Computed values

MoReS4 in Pmma, sheet, 2 layers by rev-vdW-DF2 → work function 4.42 eV
Pb$_2$SSe in R$\bar{3}$m, no. 166, (11$\bar{2}$0) face, 6.4 Å slab by GGA-PBE → work function 4.29 eV
beta-FeB in Pnma, no. 62, (001) face, 4.0 Å slab by LDA → work function 5.11 eV; vs lab value: FeB (Pnma): work function 3.6 eV
Al, (001) film, about 10 Å thick by PBEsol+SOC → work function 4.34 eV
Ni$_2$GeSi in Pmc2$_1$, no. 26, (010) face, 11.3 Å slab by GGA-PBEsol → work function 4.44 eV
HfCuGe in I4/mmm, no. 139, (001) face, 6.7 Å slab by GGA-PBEsol → work function 3.73 eV
Ni3Al4 in C2/m, (001) surface, 9.1 Å film by GGA-PBEsol → work function 4.52 eV
W$_2$MoSi$_6$ in C2/m, no. 12, (100) face, 3.9 Å slab by r2SCAN+SOC → work function 4.77 eV
IrCoAl2 in Fm-3m, (110) surface, 8.3 Å film by GGA-PBEsol → work function 5.02 eV
ZrSi2 in Cmcm, (001) surface, 7.3 Å film by GGA-PBEsol → work function 4.33 eV; vs lab value: ZrSi2 (Cmcm): work function 3.8 eV (298 K)
CaC2 in Cmcm, (001) surface, 11.9 Å film by rSCAN → work function 2.39 eV
delta-HfN, (001) face, 9.1 Å slab by GGA-PBE → work function 2.29 eV; vs lab value: HfN (Fm-3m): work function 3.7 eV